Computed values

Compound & Symmetry & Case & Functional & Result \\
\hline
orthorhombic ordered Hf$_{0.5}$Ti$_{0.5}$ZrCoSi$_2$ & C222 & - & HSE06 & calculated energy gap 0.0 eV \\
monoclinic zinc diarsenide & - & (001) slab, 3.9 Å film & PBEsol & ionization potential 5.2 eV \\